Calculated properties

LaPt2B2C in I4/mmm by DFT-r2SCAN => resistivity times mean free path, ρλ (along c) 10.86 10⁻¹⁶ Ω m²